Computed values

amorphous In-Ga oxide (In:Ga = 2:1), In atom (bonded to 7 O at 2.11 to 2.64 Å), defect-free, quenched sample 2
functional: r2SCAN meta-GGA
remark: such values missed their lab check, which had only other elements; a learned potential made the glass
¹¹⁵In nuclear quadrupole coupling constant (C_Q): -176 MHz
EFG asymmetry parameter η: 0.14